Simulation summary

When Al4PtIr3 in P4/mmm is calculated with r2SCAN, the volume is 13.7 Å³ per atom. When C18H10N4O4Zn in P-1 is calculated with r²SCAN+rVV10, the field gradient Vzz (Zn) is 3.46 ×10²¹ V/m², the field gradient's asymmetry (Zn) is 0.22, the quadrupole coupling size (Zn) is 10.2 MHz and the highest NQR line (Zn) is 3.04 MHz. When RuMn2Si in F-43m is calculated with r2SCAN, the states at the Fermi level is 0.56 per eV per atom. We ran r2SCAN on YbBO3 in R-3c and found that its magnetic moment is 0.20 μB per atom. We ran r2SCAN on YPd6Si4 in P-6m2 and found that its permittivity at 633 nm (ε1) is 0.11 and its permittivity at 633 nm (ε2) is 14. We ran r²SCAN+rVV10 on CoTaTe2 in P3m1 and found that its gap slope with pressure is -4.9 meV/GPa, its theoretical gap slope with log volume is 0.19 eV, its theoretical least direct gap slope with log volume is -1.25 eV and its hydrostatic bulk modulus is 38.2 GPa. When Fr2SiO2(OH)2 in P-1 is calculated with r2SCAN, the formation energy is -2.00 eV per atom. We ran r²SCAN+rVV10 on NpCe2Cs2S6 in C2/m and found that its hole mass (along b) is 20 m_e and its hole mass (along a) is 20 m_e. When NaNdP4O12 in P21/c is calculated with r2SCAN, the nearest neighbours (P–O) is 1.48 Å, the nearest neighbours (Na–O) is 2.37 Å and the nearest neighbours (Nd–O) is 2.40 Å. When Zn4CuZr5 in P4/mmm is calculated with r2SCAN, the mean Bader basin volume (Zr) is 16.7 Å³, the mean Bader basin volume (Cu) is 19.0 Å³ and the mean Bader basin volume (Zn) is 19.7 Å³. We ran r²SCAN+rVV10 on Na4Dy3ErSe8 in R-3m and found that its electron effective mass is 0.52 electron masses. We ran r²SCAN+rVV10 on AgPt5Ba12 in C2/m and found that its states at Fermi level with spin-orbit coupling is 0.55 per eV per atom.